DFT results

BaIrSn3 in I4mm by r²SCAN → intrinsic resistivity at 300 K 26.9 μΩ·cm